First-principles data

| Formula | Space group | System | Method | Result |
|---|---|---|---|---|
| ZnCd3TeSe3 | R3m | - | HSE06 hybrid DFT | calculated band gap 1.5 eV |
| Cr3Au | Pm-3n | - | WC | Hill-averaged Poisson ratio 0.483; polycrystalline longitudinal sound velocity 4.910 km/s; transverse wave speed c_T in a polycrystalline solid 0.897 km/s; θ_D from elastic constants 130.6 K |
| C12H24MnN6O2S4 | P21/c | external pressure of 4 GPa | optB88-vdW+U | calculated band gap 3.0 eV |
| Mg2SiS4 | P-3m1 | uniaxially strained by -2% along [11-20] | PET-OMat-S+D3(BJ) (machine-learned potential) | E_strain 1.703 meV atom⁻¹; applied uniaxial stress (σ > 0 for tension) -1.425 GPa |